DFT results

Formula, System, Theory, Result
gaseous phenol, -, ωB97X-D3(BJ), Hirshfeld partial charge on the OH unit -0.02 e; partial charge (Hirshfeld) of the C not bound to any H 0.06 e; minimum Hirshfeld group charge q(CH) -0.03 e; most positive stockholder (Hirshfeld) charge on a single CH moiety -0.01 e
gaseous PhCOOH⁺, "doublet, cation of: benzoic acid", ωB97X-D3(BJ), Hirshfeld partial charge on the OH unit 0.08 e; lowest Hirshfeld charge q(C) among C atoms with no bonded H neighbors 0.03 e; highest Hirshfeld charge among C atoms not bonded to H 0.22 e; partial charge (Hirshfeld) of the O not bound to any H -0.23 e; minimum Hirshfeld group charge q(CH) 0.13 e; most positive stockholder (Hirshfeld) charge on a single CH moiety 0.24 e